First-principles data

LDA gives Mg$_{2}$PdO$_{4}$ in Cmmm a m$_{h}$* (harmonic average over directions) of 1.812 m0.